Calculations on a (11-20)-oriented surface of Cs4HgP2 (space group #166) (12.2 Å film) with r2SCAN yield an ionisation energy of 2.12 eV.

Calculations on Pd substituting for Ag in CaAg2O4 (space group I41/a) (1 in 8) with LDA yield a total magnetic moment per cell of 0.999 μ_B and a maximum site-projected spin moment of 0.416 μ_B.